First-principles data

HSE06+D3 gives RuGe (P2_13) a ΔHf of -0.5 eV/atom.
DFT (r2SCAN) gives Zr6Ta6Be (Fd-3m) (no spin) a ΔHf of 0.1 eV/atom.
DFT (r2SCAN) gives LuPdGa (Pnma) a ΔHf of -0.9 eV/atom.
r2SCAN+D4 predicts that ErSeI (Pmmn) has a ΔHf of -2.0 eV/atom.
DFT (r2SCAN) predicts that CeRh2GeSi (I4mm) has a ΔHf of -1.0 eV/atom.
DFT (r2SCAN) predicts that Ac2RuO6 (P2_12_12_1) has a ΔHf of -2.5 eV/atom.
hybrid DFT (HSE06) predicts that Cu2Ga2Te3S (C2) has a ΔHf of -0.5 eV/atom.
hybrid DFT (HSE06) gives orthorhombic SmTiO3 a ΔHf of -3.4 eV/atom.
r2SCAN+U+rVV10 predicts that Fe10OF19 (Amm2) has a ΔHf of -2.5 eV/atom.
r2SCAN+rVV10 predicts that gamma-CuBr has a ΔHf of -0.3 eV/atom. Experiment gives it a formation enthalpy of -104.6 kJ/mol (298 K).
r2SCAN+D4 predicts that Li2C2H2N10·3H2O (P-1) has a ΔHf of -0.4 eV/atom.
r2SCAN+rVV10 predicts that NiAs-type RhBi has a ΔHf of -0.2 eV/atom.